First-principles data

crystal; symmetry; theory; L*; CIE 1976 a* coordinate; b* coordinate in CIELAB colour space; chroma C*
tetragonal La2Pt4GaP3; P-4m2, no. 115; r²SCAN; 72; 3; 1; 3